DFT results

1. BSb, sheet, +1% biaxial strain in its plane: r2SCAN calculated energy band gap 0.48 eV
2. Ca5Ga2As6 (Pbam), +2.4% biaxial strain in the (100) plane, other dimensions held: r2SCAN calculated energy band gap 0.37 eV
3. MgRhGe3 (I4mm): PBEsol calculated energy band gap 0.00 eV
4. SnGeS4 (P-3m1): r²SCAN+rVV10 calculated energy band gap 0.83 eV